Task: estimate the DFT-HSE06 result for BaRh2Si9 (C2/c).
Answer: calculated band gap 0.3 eV

Task: estimate the G0W0 with spin-orbit coupling result for LuAsO4 (I41/amd).
Answer: calculated band gap 7.0 eV